Simulation summary

Crystal & Symmetry & System & Functional & Theoretical band gap [eV] \\
\hline
Hf$_6$NiSe$_2$ & P$\bar{6}$2m, #189 & (10$\bar{1}$0) slab, slab thickness = 6.3 Å & HSE & 0.00 \\
Ga$_5$AlP$_4$As$_2$ & Cm, #8 & - & GGA-PBEsol & 1.29 \\
SrMoO4 & Cmcm & - & TASK & 5.16 \\
BaEuCu2Ga4 & Amm2 & - & AM05+U & 0.00 \\
PbRu$_2$O$_6$ & P$\bar{3}$1m, #162 & (11$\bar{2}$0) slab, slab thickness = 10.5 Å & HISS & 0.74 \\
CuTiGe & Pnma, #62 & (010) slab, slab thickness = 7.6 Å & HSE & 0.00 \\
YScRuAg & P4mm, #99 & - & HSE & 0.00 \\
SnZnO$_2$ & Pm, #6 & (010) slab, slab thickness = 15.3 Å & vdW-DF2 & 1.15 \\